Calculated properties

- CaTiN2 in P4/nmm, no. 129: r²SCAN density 3.58 g/cm³, energy above competing phases -92 meV/atom, cohesive energy 5.73 eV/atom
- cesium cadmium phosphate in I-4, no. 82: r2SCAN+rVV10 density 4.03 g/cm³, energy above competing phases 75 meV/atom, cohesive energy 4.60 eV/atom
- BeGa2Se4 in I-4: r²SCAN density 4.92 g/cm³, energy above competing phases -8 meV/atom, cohesive energy 3.58 eV/atom
- BiPtI in P-3m1, no. 164: r2SCAN+rVV10 density 10.25 g/cm³, energy above competing phases 107 meV/atom, cohesive energy 3.61 eV/atom, states at Fermi level 0.32 per eV per atom